First-principles data

Q: What does HSE06 give for Pt on Si's site next to interstitial O in diamond cubic Si (Fd-3m) (charge +1, spin 1/2, about Cs symmetry, nucleus: Si with 4 Si at 2.35 to 2.37 Å, 5.89 Å from the atom with the most spin, mean of 2 alike) (remark: probably depends on the cell's size)?
A: The net spin on the atom (in its Voronoi cell) is 0.012 electrons, the net s spin on the atom (in its PAW sphere) is 0.001 electrons and the net p spin on the atom (in its PAW sphere) is 0.005 electrons.

Task: estimate the HSE06 on r²SCAN geometries result for an O atom (bonded to 2 In, 1 Ga and 1 Zn; 2.78 Å from the defect) at interstitial H (charge -1; as H on metal; nearest metals Zn at 1.7 Å, In at 2.0 Å, Zn at 2.1 Å, Ga at 2.7 Å and Ga at 3.4 Å) in amorphous InGaZnO₄ generated with a cooling rate of 270 K/ps (remark: such values missed their lab check; a learned potential made the glass; usually not the lowest form at this charge).
Answer: quadrupole coupling C_Q of ¹⁷O -2.24 MHz

Task: estimate the r²SCAN+rVV10 result for (tert-butyl)phosphine adsorbed on a-SiO₂ (4.1 OH/nm²) (1.45 nm² cell) (remark: one patch of a glass that a learned potential made; the slab has a lower form).
Answer: shortest distance from the molecule's P to the surface's H 2.24 Å and net Bader charge of the adsorbed molecule 0.10 e

Q: What does scalar-relativistic CCSD(T) give for an isolated pair of neutral Ne and Zn atoms (lowest electronic state found, classical scattering by the repulsive part of the potential, by centre-of-mass energy) (remark: not checked against measurements)?
A: The momentum-transfer cross section (at 100 eV) is 2.67 Å², the momentum-transfer cross section (at 300 eV) is 1.55 Å², the momentum-transfer cross section (at 1000 eV) is 0.722 Å² and the momentum-transfer cross section (at 3000 eV) is 0.331 Å².